Simulation summary

compound; theory; remark; dTS(Mo-N), breaking bond [Å]; modulus of the imaginary harmonic frequency of the transition structure on a rigid slab [cm-1]; q_ads(TS), net Bader charge [e]; E_ZPE(TS) − E_ZPE(IS) [eV]
the reaction Mo(NH2)F6* → MoF6* + NH2* on Mo/N-terminated β-Mo2N(001); rev-vdW-DF2; the barrier may be too low, as DFT didn't follow the whole path; 2.96; 154; -1.67; -0.06